DFT results

According to DFT-r2SCAN, Li substituting for Ta in M-type LuTaO4 (space group C2/c) (1 in 4) has an energy of substitution of 12.4 eV. At the DFT-PBEsol level, substitutional Fe on the Ru site in CoRuTaZn (space group #216) (1 in 8) shows an energy of substitution of 0.4 eV.